Computed values

According to PBE, vacancy-ordered double perovskite Cs2PbCl6 [Fm-3m] (remark: doubtful) has a hole mass (harmonic mean over directions) of 2.114 m_e.